Formula  Symmetry  Method  Valence-band spin splitting [meV]  Valence-band spin-splitting strength αv [eV Å]  Conduction-band spin splitting [meV]  k-linear conduction-band spin-splitting coefficient [eV Å]
HgCdS2  P3m1  r²SCAN with spin–orbit coupling  7  0.33  0.00  0.17